Calculated properties

According to GGA-PBEsol, PtPdSe2 (space group Pmmm, orthorhombic) has a N(E) within ~0.2 eV of E_F of 0.203 states/eV per atom, a Fermi velocity averaged over the Fermi surface of 3.071 10⁵ m/s, a G_H of 18.14 GPa, a Hill Young's modulus E_H of 51.45 GPa, a Hill-averaged Poisson ratio of 0.418 and a speed of sound (longitudinal, polycrystalline) of 3.798 km/s.
According to GAM, InZnZr2 (space group Pmmm, orthorhombic) has a N(E) within ~0.2 eV of E_F of 0.834 states/eV per atom, a Fermi velocity averaged over the Fermi surface of 2.921 10⁵ m/s, an intraband plasma frequency ω_p (isotropic average) of 3.573 eV and a direction-averaged ρλ of 14.08 10⁻¹⁶ Ω m².